Simulation summary

- monoclinic Ag₅Zr (100) surface (C2/m), 13.1 Å film: EAM (force field) specific surface energy 1.1 J/m²
- rhombohedral NbTaC₂ (112̄0) surface (R3m), 7.7 Å film: HSE06 theoretical VBM–CBM gap 0.0 eV
- orthorhombic Ga₄Sc₂La (100) surface (Immm), 10.2 Å film: PBEsol work function Φ 3.8 eV
- monoclinic GaPtLa₂ (010) surface (P2₁/m), 8.6 Å film: r2SCAN nearest-neighbor distance averaged over all atoms 2.814 Å, slab thickness d between the centres of the outermost atoms 6.604 Å, separation of the closest pair of atoms 2.636 Å
- Na2PtS2 (Immm), (010) surface, 9.9 Å film: PBEsol (remark: doubtful) work function Φ 4.7 eV
- Pb3Ti2SnO9 (Cm): r2SCAN harmonic mean of the directional hole effective masses 0.665 m₀
- In3Ga5P8 (Amm2), neutral Ga vacancy (site 2 of 3), 32-atom cell, from the pure elements: AM05 (remark: doubtful: it includes the strain energy of another functional's geometry) energy of formation 4.1 eV
- trigonal Ga₂Fe₂S₅ (P3̄m1), 2D sheet, 2 layers: r²SCAN+rVV10 (remark: not the ground state) cleaving energy 0.3 J/m²
- tetragonal GaHg₂CuTe₄ (I4̄2m), substitutional Pb on the Cu site (Pb_Cu), 1 in 4: r2SCAN cell length a 6.396 Å, lattice parameter c 12.83 Å, average distance from the impurity site to the 4 nearest atoms 3.087 Å, change in cell volume per atom 5.120 %
- Zr3Ti2Ag (P4/mmm): PBEsol V/N 19 Å³ per atom
- monoclinic HfSSe (C2/m), 2D sheet, 5 layers: rVV10 ionization energy 5.9 eV
- NbMo2Se2Te4 (P3m1), I substituting for Te (site 3 of 4), 1 in 16: rev-vdW-DF2 (remark: doubtful: it includes the strain energy of another functional's geometry) substitution energy 0.2 eV